Calculated properties

## amorphous ternary oxide containing indium and gallium in a mole ratio of 1 to 5, O atom (bonded to 3 Ga at 1.83 to 1.87 Å), defect-free, quenched sample 4
r²SCAN results
remark: such values missed their lab check; a learned potential made the glass
¹⁷O quadrupole coupling constant (C_Q): 5.57 MHz
electric field gradient asymmetry parameter: 0.21

## a-Ga$_2$O$_3$, O atom (neighbours Ga at 1.83 Å (which has 5 O), Ga at 1.89 Å (4 O), Ga at 1.94 Å (5 O); 3.16 Å from the defect) at an O vacancy holding one H (charge +1; as H on metal; the missing O was bonded to 3 Ga; nearest metals Ga at 1.7 Å, Ga at 2.1 Å, Ga at 2.3 Å, Ga at 3.3 Å and Ga at 3.3 Å)
r²SCAN results
remark: such values missed their lab check; a learned potential made the glass
¹⁷O quadrupole coupling constant (C_Q): 5.69 MHz
electric field gradient asymmetry parameter: 0.26

## amorphous Ga-Zn oxide (Ga:Zn = 1:5), O atom (bonded to 4 Zn; 3.66 Å from the defect) at an O vacancy with one H 2.3 Å away (charge -1; as H on metal; the missing O was bonded to 1 Ga and 3 Zn; the metals nearest to the vacant site are Zn at 1.3 Å, Ga at 1.5 Å, Zn at 2.0 Å, Zn at 2.4 Å and Zn at 3.5 Å)
LAK on r2SCAN geometries results
remark: such values missed their lab check; a learned potential made the glass; metals trap two of the electrons, and in HSE06 such forms are almost never as stable as charge +1
¹⁷O quadrupole coupling constant (C_Q): 2.40 MHz

## amorphous Ga-Zn oxide (Ga:Zn = 1:2), O atom (bonded to 2 Ga and 1 Zn; 2.92 Å from the defect) at an O vacancy (charge +2; the missing O was bonded to 3 Zn; nearest metals Zn at 2.1 Å, Zn at 2.7 Å, Zn at 2.7 Å, Ga at 3.2 Å and Zn at 3.3 Å)
HSE06 on r2SCAN geometries results
remark: such values missed their lab check; a learned potential made the glass; includes a lasting rearrangement of the glass
¹⁷O quadrupole coupling constant (C_Q): 4.90 MHz